First-principles data

| formula | space group | case | method | result |
|---|---|---|---|---|
| orthorhombic Co2Ag3Ir3 | Amm2 | lattice parameters set to Co2Ag3Cu3 values | r2SCAN | density of electronic states g(E) within roughly 0.2 eV on either side of the Fermi level 0.764 states/eV per atom; electron spin polarization in an energy window around EF -15.98 %; largest local magnetic moment (spin contribution) 1.910 Bohr magnetons |
| rhombohedral NbMoRuCo3 | R3m | - | PBEsol | density of electronic states g(E) within roughly 0.2 eV on either side of the Fermi level 1.590 states/eV per atom; electron spin polarization in an energy window around EF -5.38 %; largest local magnetic moment (spin contribution) 0.292 Bohr magnetons |
| tetragonal Co3Pt5 | P4/mmm | - | PBEsol | density of electronic states g(E) within roughly 0.2 eV on either side of the Fermi level 0.992 states/eV per atom; electron spin polarization in an energy window around EF -52.85 %; largest local magnetic moment (spin contribution) 1.942 Bohr magnetons; local orbital moment on the most magnetic species 0.061 Bohr magnetons |
| tetragonal Sc2FeAl4Ga2 | I4/mmm | lattice parameters set to Sc2FeAl4Si2 values | PBEsol | density of electronic states g(E) within roughly 0.2 eV on either side of the Fermi level 0.492 states/eV per atom; Hill-averaged shear modulus GH 53.74 GPa; E_VRH 138.9 GPa; single-crystal elastic constant C11 192.7 GPa; single-crystal elastic constant C12 70.62 GPa; single-crystal elastic constant C13 65.74 GPa |
| tetragonal Nb3Zn2 | I4/mmm | - | PBEsol | density of electronic states g(E) within roughly 0.2 eV on either side of the Fermi level 0.817 states/eV per atom; Hill-averaged shear modulus GH 19.04 GPa; E_VRH 54.65 GPa; single-crystal elastic constant C11 191.3 GPa; single-crystal elastic constant C12 127.3 GPa; single-crystal elastic constant C13 107.1 GPa |
| tetragonal Sc2AuAl | P4/mmm | - | PBEsol | density of electronic states g(E) within roughly 0.2 eV on either side of the Fermi level 0.781 states/eV per atom; average Fermi velocity 2.964 10⁵ m/s; single-crystal elastic constant C11 117.6 GPa; single-crystal elastic constant C12 75.37 GPa; single-crystal elastic constant C13 96.19 GPa; single-crystal elastic constant C33 78.65 GPa |
| trigonal Rh5Ni | P-3m1 | - | PBEsol | density of electronic states g(E) within roughly 0.2 eV on either side of the Fermi level 1.430 states/eV per atom; electron spin polarization in an energy window around EF -9.18 %; largest local magnetic moment (spin contribution) 0.464 Bohr magnetons |
| WMnFeZn | F-43m | on the lattice of WMnFeAl | AM05 | density of electronic states g(E) within roughly 0.2 eV on either side of the Fermi level 0.909 states/eV per atom; average Fermi velocity 1.852 10⁵ m/s; electron spin polarization in an energy window around EF -72.86 %; largest local magnetic moment (spin contribution) 0.592 Bohr magnetons |